Computed values

r²SCAN run on MgRuAs (space group Pnma, no. 62) finished: nearest neighbours (Ru–As) = 2.43 Å, nearest neighbours (Mg–As) = 2.79 Å
r2SCAN+rVV10 run on K2PtSeS (space group Imm2) finished: nearest neighbours (Pt–S) = 2.38 Å, nearest neighbours (Pt–Se) = 2.48 Å, nearest neighbours (K–S) = 3.24 Å